compound, space group, method, result
triclinic Y₃Sc₃SiSe₃S₂, P1, r2SCAN, Sc–neighbour distance averaged over the 6 closest atoms 2.751 Å
monoclinic YSc₂WHf₃N₈, C2/m, r2SCAN, Sc–neighbour distance averaged over the 6 closest atoms 2.295 Å; Y–neighbour distance averaged over the 6 closest atoms 2.336 Å
InSc3O6, Cm, r2SCAN, Sc–neighbour distance averaged over the 6 closest atoms 2.156 Å
monoclinic Mg₃Lu₂ScN₃O₃, C2/m, HSE06, Sc–neighbour distance averaged over the 6 closest atoms 2.221 Å; Lu–neighbour distance averaged over the 6 closest atoms 2.272 Å
monoclinic Sc₅In₃C₄S₄, Cm, r2SCAN, Sc–neighbour distance averaged over the 6 closest atoms 2.520 Å; In–neighbour distance averaged over the 6 closest atoms 2.546 Å
monoclinic Y₃ScGeBiTe₂, Pm, r2SCAN, Sc–neighbour distance averaged over the 6 closest atoms 3.000 Å; Y–neighbour distance averaged over the 6 closest atoms 3.065 Å
monoclinic Y₃Sc₂SiTe₅, C2/m, r2SCAN, Sc–neighbour distance averaged over the 6 closest atoms 2.971 Å; Y–neighbour distance averaged over the 6 closest atoms 3.013 Å
La3ScI4Br4, Cm, r2SCAN+D3(BJ), Sc–neighbour distance averaged over the 6 closest atoms 2.878 Å; La–neighbour distance averaged over the 6 closest atoms 3.137 Å